Q: What does r²SCAN give for BiPt2Zr2 in No. 127?
A: The calculated band gap is 0.00 eV.